When Ag diffusion along the Σ3(112)[11̄0] symmetric tilt GB in bcc Mo is calculated with PBEsol (remark: the same calculation in r2SCAN missed its lab check), the energy of the substitutional Ag above the most stable state of Ag there is 0.00 eV and the energy of the pair of substitutional Ag and a vacancy on Mo sites above the most stable state of Ag there is 2.30 eV.
When Ag diffusion along the coincidence-site-lattice interface between Rh(111) and Al-terminated α-Al₂O₃(0001) (matched at 3:1 surface cells, rotated by 30°, Al2O3 strained by -2.2% and -2.2%) is calculated with RPBE (remark: the same calculation in r2SCAN missed its lab check; an idealized interface; the cell's two interfaces act on each other across the thin layer), the energy of the substitutional Ag above the most stable state of Ag there is 0.00 eV and the energy of the pair of substitutional Ag and a vacancy on Rh sites above the most stable state of Ag there is 0.24 eV.